DFT results

Zr2P3S (space group P4mm), (001) surface; r²SCAN; surface energy per unit area: 0.6 J/m2